| formula | functional | remark | real part of the refractive index | birefringence Δn |
|---|---|---|---|---|
| 6H-Ba3ZnSb2O9 | revPBE+D3 | of the electrons alone, at long wavelengths | 2.08 | 0.0403 |